{"formula": "a regular B-N bond near the interface of h-BN on monolayer MoS2", "case": "1.8 Å into the h-BN from interface 1, total charge 0, reaction: among the atoms of B-N + H2, a step that breaks H-H and forms B-H and N-H", "xc": "HSE06+D3(BJ)", "remark": "one path at one site in one model; a more direct path may be much lower; an end point may not be fully relaxed; may include a change elsewhere in the stack; not checked against measurements", "ETS relative to neutral site + H₂(g) [eV]": 2.56}
{"formula": "regular Si-Ge bond near the interface of SiO2 on Ge(001)", "case": "0.2 Å into the amorphous SiO2 from interface 2, total charge 0, reaction: Si-Ge + H2 → Si-H + H-Ge", "xc": "HISS", "remark": "one path at one site in one model; not checked against measurements", "ETS relative to neutral site + H₂(g) [eV]": 2.43, "final-state energy on the reaction path, measured from the unreacted neutral site and isolated H₂ [eV]": 0.91}
{"formula": "a regular Si-Si bond near the interface of Si4O5N2 on Si(001)", "case": "0.1 Å into the amorphous Si4O5N2 from interface 2, total charge 0, reaction: Si-Si + H2 → Si-H + H-Si", "xc": "r2SCAN+rVV10", "remark": "one path at one site in one model; more than one step, with one saddle converged; not checked against measurements", "ETS relative to neutral site + H₂(g) [eV]": 2.20}
{"formula": "regular Al–O bond near the interface between amorphous In₃GaZn₂O₈ and amorphous Al₂O₃ on top of it", "case": "0.0 Å into the amorphous Al2O3 from interface 1, total charge 0, reaction: among the atoms of Al-O + H2, a step that breaks In-O, In-O, Zn-O, O-Al, O-Al, Al-O and H-H and forms Ga-H, Ga-O, In-H, Zn-O, Zn-O, O-Al, O-H and Al-O", "xc": "RPBE", "remark": "one path at one site in one model; a more direct path may be much lower; may include a change elsewhere in the stack; not checked against measurements", "ETS relative to neutral site + H₂(g) [eV]": 3.53}
{"formula": "O vacancy near the interface of amorphous Al₂O₃ on the (001) surface of bixbyite In₂O₃", "case": "7.2 Å into the bixbyite In2O3 from interface 2, total charge 0, reaction: the O vacancy + H2 → 2 H on its cations", "xc": "DFT-HSE06", "remark": "one path at one site in one model; an end point may not be fully relaxed; not checked against measurements", "ETS relative to neutral site + H₂(g) [eV]": 1.85, "final-state energy on the reaction path, measured from the unreacted neutral site and isolated H₂ [eV]": 0.47}
{"formula": "an O vacancy near the interface of HfO2/SiO2 on Si(001)", "case": "1.1 Å into the amorphous HfO2 from interface 2, the first interface of SiO2 with HfO2, total charge 0, reaction: the O vacancy + H2 → 2 H on its cations", "xc": "r2SCAN+rVV10", "remark": "one path at one site in one model; the H2 is bound to the site; a doubtful saddle; no saddle lies above both ends; not checked against measurements", "ETS relative to neutral site + H₂(g) [eV]": 0.63}
{"formula": "regular Ga–O bond near the interface between amorphous InGaZnO₄ and amorphous Al₂O₃ on top of it", "case": "2.3 Å into the amorphous InGaZnO4 from interface 1, total charge 0, reaction: among the atoms of Ga-O + H2, a step that breaks Ga-O, In-O, In-O, In-O, Zn-O, Zn-O, Zn-O, O-Al and H-H and forms In-O, In-O, Zn-O, Zn-H, Zn-O, O-H and O-Al", "xc": "r2SCAN+rVV10", "remark": "one path at one site in one model; a more direct path may be much lower; may include a change elsewhere in the stack; not checked against measurements", "ETS relative to neutral site + H₂(g) [eV]": 1.37}
{"formula": "an O vacancy near the interface of SiO2 on 4H-SiC(11-20)", "case": "0.0 Å into the amorphous SiO2 from interface 1, total charge 0, reaction: Si-Si + H2 → Si-H + H-Si", "xc": "DFT-HSE06", "remark": "one path at one site in one model; may include a change elsewhere in the stack; not checked against measurements", "ETS relative to neutral site + H₂(g) [eV]": 2.27, "final-state energy on the reaction path, measured from the unreacted neutral site and isolated H₂ [eV]": 0.41}
{"formula": "V_O near the a-HfO₂/a-SiO₂ interface", "case": "0.3 Å into the amorphous HfO2 from interface 1, total charge 0, reaction: the O vacancy + H2 → 2 H on its cations", "xc": "HISS", "remark": "one path at one site in one model; the H2 is bound to the site; not checked against measurements", "ETS relative to neutral site + H₂(g) [eV]": 0.89, "final-state energy on the reaction path, measured from the unreacted neutral site and isolated H₂ [eV]": -0.70}
{"formula": "V_O near the a-HfO₂/a-InGa₃Zn₂O₈ interface", "case": "0.7 Å into the amorphous InGa3Zn2O8 from interface 1, total charge 0, reaction: the O vacancy + H2 → 2 H on its cations", "xc": "DFT-r2SCAN", "remark": "one path at one site in one model; an end point may not be fully relaxed; more than one step, with one saddle converged; not checked against measurements", "ETS relative to neutral site + H₂(g) [eV]": 1.70}
{"formula": "an O vacancy near the interface of HfO2 on Si(001)", "case": "0.3 Å into the amorphous HfO2 from interface 1, the upper (001) face of Si against HfO2, total charge 0, reaction: among the atoms of the O vacancy + H2, a step that breaks Si-H, Si-H and O-Hf and forms Si-H and Si-H", "xc": "DFT-HSE06", "remark": "one path at one site in one model; a more direct path may be much lower; not checked against measurements", "ETS relative to neutral site + H₂(g) [eV]": 1.40}
{"formula": "O vacancy near the interface of SiO₂ on a Si₀.₇₅Ge₀.₂₅(001) layer strained to the Si lattice", "case": "2.0 Å into the amorphous SiO2 from interface 1, total charge 0, reaction: Si-Si + H2 → Si-H + H-Si", "xc": "RPBE", "remark": "one path at one site in one model; may include a change elsewhere in the stack; not checked against measurements", "ETS relative to neutral site + H₂(g) [eV]": 2.45, "final-state energy on the reaction path, measured from the unreacted neutral site and isolated H₂ [eV]": 0.31}
{"formula": "V_O near the a-HfO₂/a-In₂O₃ interface", "case": "2.0 Å into the amorphous HfO2 from interface 1, total charge 0, reaction: the O vacancy + H2 → 2 H on its cations", "xc": "HISS", "remark": "one path at one site in one model; the H2 is bound to the site; more than one step, with one saddle converged; not checked against measurements", "ETS relative to neutral site + H₂(g) [eV]": 1.28}
{"formula": "regular Al–O bond near the interface between amorphous InGa₃Zn₂O₈ and amorphous Al₂O₃ on top of it", "case": "0.1 Å into the amorphous InGa3Zn2O8 from interface 1, total charge 0, reaction: among the atoms of Al-O + H2, a step that breaks In-O and H-H and forms In-H, Zn-O and O-H", "xc": "DFT-r2SCAN", "remark": "one path at one site in one model; a more direct path may be much lower; not checked against measurements", "ETS relative to neutral site + H₂(g) [eV]": 2.21}
{"formula": "V_O near the SiO₂/Al₀.₂₅Ga₀.₇₅N interface on the polar faces of Al₀.₂₅Ga₀.₇₅N", "case": "1.0 Å into the amorphous SiO2 from interface 1, the metal face, (0001), of Al0.25Ga0.75N against SiO2, total charge 0, reaction: the O vacancy + H2 → 2 H on its cations", "xc": "RPBE", "remark": "one path at one site in one model; not checked against measurements", "ETS relative to neutral site + H₂(g) [eV]": 1.25, "final-state energy on the reaction path, measured from the unreacted neutral site and isolated H₂ [eV]": 0.01}
{"formula": "V_O near the a-ZrO₂/a-SiO₂ interface", "case": "0.3 Å into the amorphous ZrO2 from interface 1, total charge 0, reaction: the O vacancy + H2 → 2 H on its cations", "xc": "HISS", "remark": "one path at one site in one model; the H2 is bound to the site; not checked against measurements", "ETS relative to neutral site + H₂(g) [eV]": 0.72, "final-state energy on the reaction path, measured from the unreacted neutral site and isolated H₂ [eV]": -0.77}
{"formula": "regular Si-O bond near the interface of HfO2/SiO2 on Si0.75Ge0.25(001) strained to Si", "case": "0.5 Å into the amorphous SiO2 from interface 1, the upper (001) face of Si0.75Ge0.25 against SiO2, total charge 0, reaction: Si-O + H2 → Si-H + H-O", "xc": "DFT-HSE06", "remark": "one path at one site in one model; may include a change elsewhere in the stack; not checked against measurements", "ETS relative to neutral site + H₂(g) [eV]": 2.04, "final-state energy on the reaction path, measured from the unreacted neutral site and isolated H₂ [eV]": 1.00}
{"formula": "an O vacancy near the interface of amorphous SiO2 on amorphous InGaZnO4", "case": "6.4 Å into the amorphous InGaZnO4 from interface 1, total charge 0, reaction: the O vacancy + H2 → 2 H on its cations", "xc": "DFT-HSE06", "remark": "one path at one site in one model; not checked against measurements", "ETS relative to neutral site + H₂(g) [eV]": 1.59, "final-state energy on the reaction path, measured from the unreacted neutral site and isolated H₂ [eV]": 0.27}